With rev-vdW-DF2, we obtain for an ordered monolayer of the phosphonic acid C11H23O3P (R-PO(OH)2 → RPO3H* + H*, R = undec-10-enyl, H* on a surface anion) on bare monoclinic ZrO2(-111) (4.51 molecules per nm², 2 per cell) (remark: not checked against measurements; a proton has passed between the heads, so the equation gives their average form) a per-molecule reaction energy ΔEr (from the uncoated surface and gaseous reactant, ΔEr < 0 favorable) of -3.18 eV and a grafting energy per unit area from the vapour onto the ungrafted surface (negative = favourable) of -14.3 eV/nm².
Calculations on Al(CH3)2 adsorbed on Al/Rh-terminated RhAl(110) precovered with 7.9 CH3 per nm² (1.01 nm² cell) with r2SCAN+rVV10//rev-vdW-DF2 (remark: the same calculation in rev-vdW-DF2 missed its lab check on clean surfaces) yield a formation energy referenced to solid Al and gas-phase CH₄ and H₂ of 0.85 eV and a coverage-induced change in adsorption energy from the clean surface (positive if weaker) of 1.07 eV.
Calculations on a Ga atom (bonded to 4 O; 3.01 Å from the defect) at an O vacancy holding one H (charge -1; as H on metal; the missing O was bonded to 1 In, 1 Ga and 2 Zn; nearest metals Zn at 1.9 Å, Zn at 2.0 Å, Ga at 2.2 Å, In at 2.2 Å and Ga at 3.4 Å) in amorphous In-Ga-Zn-O (In:Ga:Zn = 1:4:1) with DFT (r2SCAN) (remark: such values missed their lab check; a learned potential made the glass; metals trap two of the electrons, and in HSE06 such forms are almost never as stable as charge +1; includes a lasting rearrangement of the glass) yield a ⁷¹Ga C_Q of 9.7 MHz and a ηQ of 0.56.
Calculations on Na at the Σ9 (114)[1-10] symmetric tilt grain boundary in bcc Mo (one solute atom per 0.84 nm²) with RPBE (remark: the same calculation in r2SCAN missed its lab check) yield a solute segregation energy to the lowest-energy site from a substitutional site in bulk Mo (negative if bound) of -1.66 eV.
Calculations on an O atom (bonded to 2 In and 1 Ga; 2.75 Å from the defect) at an O vacancy (charge 0; the missing O was bonded to 1 In and 2 Ga; nearest metals Ga at 1.8 Å, In at 1.8 Å, Ga at 2.8 Å, Ga at 3.3 Å and Zn at 3.3 Å) in amorphous In-Ga-Zn-O (In:Ga:Zn = 1:3:2) with LAK on r2SCAN geometries (remark: such values missed their lab check; a learned potential made the glass) yield a ¹⁷O QCC (C_Q) of 5.29 MHz.
Calculations on the reaction Ru(CH3)Cp(CO)2* + H* → Ru(CH3)(CO)2* + CpH* on Ru(0001) with harmonic transition-state theory on rev-vdW-DF2 (remark: this method missed its lab check on barriers; a ligand is bound by another atom than usual; only an estimate, as no saddle converged) yield a base-10 logarithm of the per-site reverse rate constant in s⁻¹ at 300 °C and unit coverages of 2.1.
With DFT (PBEsol), we obtain for the band of the N-H stretch of NH bonded to two Si (2 modes per cell) at the reacting site after the step N-H* + Hf(NMe2)4 → N-Hf(NMe2)3* + HNMe2 on NH₂/NH-terminated β-Si₃N₄(101̄0) (4.5 NH₂ nm⁻², 4.5 NH nm⁻²) (supercell cross-section 1.3 nm²) (remark: not checked against measurements; the product may have lower forms) a per-cell infrared absorption intensity for light polarized normal to the surface of 26 km/mol.
With hybrid DFT (HSE06), we obtain for a vacancy–indium defect pair (VO–InHf) in monoclinic HfO₂ (ground-state structure at each charge state q) (remark: the supercell may bias an open shell's anisotropy; not checked against measurements) a thermodynamic transition level ε(+2/+1) relative to the valence band maximum at a hydrostatic volumetric strain of -1.5% of 0.229 eV, a thermodynamic transition level ε(+2/+1) relative to the valence band maximum at a hydrostatic volumetric strain of +1.5% of 0.268 eV, an ε(+2/+1) − E_VBM at -2% biaxial (001) strain of 0.246 eV, an ε(+2/+1) − E_VBM at +2% biaxial (001) strain of 0.310 eV, a thermodynamic transition level ε(+2/+1) relative to the valence band maximum, uniaxial stress along [100] giving -1% strain of 0.239 eV and a thermodynamic transition level ε(+2/+1) relative to the valence band maximum, uniaxial stress along [100] giving +1% strain of 0.254 eV.
Calculations on an In atom (bonded to 5 O; 3.67 Å from the defect) at an O vacancy (charge 0; the missing O was bonded to 3 In and 1 Zn; nearest metals In at 1.9 Å, Zn at 1.9 Å, In at 2.1 Å, In at 3.2 Å and Zn at 3.5 Å) in amorphous In-Ga-Zn-O (In:Ga:Zn = 3:2:1) with DFT (r2SCAN) (remark: not checked against measurements; a learned potential made the glass; it may ionize in a larger cell; with the core hole its sign may differ) yield a ΔEB(In 1s, initial state) with respect to the pristine-film In average of 0.20 eV and an In 1s binding energy shift in the initial-state approximation, relative to the same atom without the defect of 0.02 eV.
With r2SCAN+rVV10//rev-vdW-DF2, we obtain for the reaction Al(N(CH3)2)2Br* → Al(N(CH3)2)Br* + N(CH3)2* on Al-terminated D023-ZrAl3(110) (remark: the same calculation in rev-vdW-DF2 missed its lab check) an ETS − EIS, with the adsorbed reactant as initial state of 0.72 eV and a transition-state energy relative to the gas-phase reactant of -2.50 eV.
With ωB97X-D3(BJ), we obtain for gas-phase protolytic ligand exchange between RhCl₃ and CH₃C(O)OH forming Rh(CH₃C(O)O)Cl₂ and HCl (remark: a ground state's spin is unsure) a S(TS) − S(separated reactants) at 298 K and 1 bar on the triplet path of -164.9 J/(mol K) and a zero-point correction to the triplet barrier height measured from the separated reactants of -11.3 kJ/mol.
Calculations on a bilayer of α-In2Se3-type Al2Te3 (fourfold side up) on α-In2Se3-type Al2Te3 (fourfold side down) sliding from AbBcA BcAaB to AbBcA CaBbC stacking (sites lettered from the bottom, anions in capitals) with r2SCAN+rVV10 (remark: not checked against measurements) yield a fixed lattice constant (a = a_monolayer) of 4.085 Å, an absolute vacuum-level offset across a lone α-In₂Se₃-type Al₂Te₃ layer on this lattice of 1.431 V, an interlayer binding energy (in AbBcA BcAaB stacking) of 16.04 meV/Å² and a peak interlayer shear stress (out of AbBcA BcAaB stacking) of 309 MPa.
With r2SCAN+rVV10, we obtain for a short-circuited Cr(001)/PbTiO₃(001)/Cr(001) capacitor with a tetragonal P4mm film (16 cation planes thick, ending in TiO2 below and PbO above, bcc Cr strained to fit the film, abrupt single-domain model, polarized away from the top interface) (remark: not checked against measurements; sensitive to the k-mesh; carriers spilled into the film in r2SCAN+rVV10, so barriers and fields reflect a pinned band edge, not the interface) a through-thickness electric field in the film (positive along P, negative against it) of -0.2 MV/cm.
Calculations on a surface F atom (bonded to Si, and to Al of the adsorbate; 0.1 Å above the adsorbate-free surface's top heavy atom) beside reacted AlEt3 (split into C4H10AlF (with F from the slab, on F) and C2H5 (on Si)) on Si(100)-(2×1) with two F atoms per dimer, one at each end (surface coverage 0.85 nm⁻²) with r2SCAN ΔSCF on r2SCAN+rVV10 geometries (remark: its lab check passed, but had no case like this; other products may be lower) yield a binding energy Eb of the fluorine 1s level with respect to the vacuum level of the surface without adsorbates (calibrated to one measured line) of 692.91 eV.
Calculations on a nitrogen–carbon defect pair (NGe–CGe) in Ge (ground-state structure at each charge state q) with DD-r2SCAN yield an algebraically smallest eigenvalue of Pij, the elastic dipole tensor, in the -1 charge state with EF at the valence-band edge (positive if the crystal expands) of -25.3 eV, a middle of the three eigenvalues of the elastic dipole P, charge state q = -1, Fermi level pinned at the VBM, P > 0 for expansion of -25.3 eV and a P_max(q = -1, EF = E_VBM), largest eigenvalue of the elastic dipole tensor (positive = expansion) of 0.5 eV.
Calculations on an O atom (bonded to 3 In and 1 Zn; 3.14 Å from the defect) at an O vacancy (charge +2; the missing O was bonded to 1 In and 2 Ga; nearest metals Ga at 2.4 Å, In at 2.5 Å, Ga at 3.4 Å, In at 3.4 Å and Ga at 3.4 Å) in amorphous In-Ga-Zn-O (In:Ga:Zn = 2:3:1) with LAK on r2SCAN geometries (remark: such values missed their lab check; a learned potential made the glass; includes a lasting rearrangement of the glass) yield a ¹⁷O QCC (C_Q) of -2.89 MHz.
Calculations on an In atom (bonded to 5 O; 3.68 Å from the defect) at an O vacancy holding one H (charge +1; as H on metal; the missing O was bonded to 1 In and 3 Zn; nearest metals Zn at 1.7 Å, Zn at 2.2 Å, In at 2.2 Å, Zn at 2.5 Å and Zn at 3.2 Å) in amorphous In-Zn oxide (In:Zn = 1:3) with HSE06 on r2SCAN geometries (remark: such values missed their lab check, which had only other elements; a learned potential made the glass) yield an indium-115 quadrupolar coupling C_Q of 284 MHz.
With DFT (PBEsol), we obtain for SrZrO₃ perovskite with 2 In on Zr sites and 1 oxygen vacancy per 8 f.u. (lowest-energy configuration found, zero stress, space group Pm) (remark: not checked against measurements) a frequency of the lowest optical mode at Γ in the 39-atom cell without LO-TO splitting of 62 cm⁻¹ and a highest optic-mode wavenumber at the Brillouin-zone centre (cell of 39 atoms, LO–TO splitting omitted) of 764 cm⁻¹.
With RPBE//rev-vdW-DF2, we obtain for WO₂Cl₂ on N(CH₃)₂-precovered (4.0 nm⁻²) Si-terminated tetragonal WSi₂(112) (cell cross-section 1.24 nm^2) (remark: the same calculation in rev-vdW-DF2 missed its lab check on clean surfaces; the surface itself rearranges; the layer rearranges into a higher form than its reference, and a lower one may exist) an adsorption energy, with more negative values meaning stronger binding of 1.39 eV.
Calculations on RuCl₄* → RuCl₃* + Cl* on the Al-terminated RuAl(100) surface with 4.7 C₂H₅/nm² preadsorbed (cell cross-section 1.07 nm^2) with harmonic transition-state theory on RPBE//rev-vdW-DF2 (remark: the barrier may be too high, as the path starts above the reactants' lowest state; the layer rearranges into a higher form than its reference, and a lower one may exist; may be too fast, as any rise to the separated fragments isn't counted) yield a log10(sr) at 300 °C, with sr the reactive sticking coefficient without blocking by the layer of 0.0.
Calculations on P on Si's site with added H near the interface of Si3N4 on Si(001) (1.2 Å into the Si from interface 1) with HISS (remark: one site in one model; not checked against measurements) yield an energy gain on capture of a free H atom (positive if bound) without change of the charge state +1 of 1.63 eV, an energy gain on capture of a free H atom (positive if bound) without change of the charge state 0 of 3.20 eV, an Eb vs. free H atom (EF = EV of Si, positive if bound) of 2.25 eV, a BE relative to gas-phase atomic H (EF = (EC + EV)/2 of Si, positive = favorable binding) of 2.22 eV and a binding energy relative to an isolated H atom with the Fermi level at the Si conduction band minimum (positive = bound) of 2.92 eV.
With r2SCAN ΔSCF, we obtain for a Zn atom (neighbours O at 1.85, 1.90 and 1.92 Å; nearest metal Zn at 3.07 Å; 2.31 Å from the defect) at an O vacancy (charge +2; the missing O was bonded to 1 Ga and 3 Zn; nearest metals Zn at 2.3 Å, Zn at 2.5 Å, Zn at 2.6 Å, Ga at 2.8 Å and Zn at 3.2 Å) in amorphous In-Ga-Zn oxide (In:Ga:Zn = 1:3:6) (remark: not checked against measurements; a learned potential made the glass; includes a lasting rearrangement of the glass; without the cell's charged background, about 0.2 eV higher per unit of positive charge) a core-electron binding energy shift ΔCEBE of Zn 2p from the Zn mean in the defect-free film of 0.88 eV.
With rev-vdW-DF2 on r2SCAN+rVV10 geometries, we obtain for one Ca atom on free-standing monolayer 1T-PtSe2 with one Pt vacancy (remark: the same calculation in r2SCAN+rVV10 missed its lab check; the atom pulls one of the sheet's from its place) an ETS − E_free atom for penetration through the sheet of -3.14 eV and an energy difference between the penetration transition state and an adatom on the pristine sheet, positive if the transition state is higher of -0.71 eV.
With r2SCAN + T-matrix and Boltzmann transport, we obtain for chromium at an interstitial site (Crᵢ) in 4H-SiC (4H, q = +1, 1 unpaired spin(s), phonon–carrier scattering neglected, 1×10^20 cm⁻³ defects, averaged over directions) (remark: this method missed its lab check on dopants that give free carriers; the defect's scattering is probably a little low; leaves out scattering by the defect's spin or reorientation) a lattice thermal conductivity at 300 K with a boundary scattering length of 20 nm of 24.0 W m-1 K-1, a lattice thermal conductivity at 300 K with a boundary scattering length of 100 nm of 52.5 W m-1 K-1 and a lattice thermal conductivity at 300 K with a boundary scattering length of 1000 nm of 107 W m-1 K-1.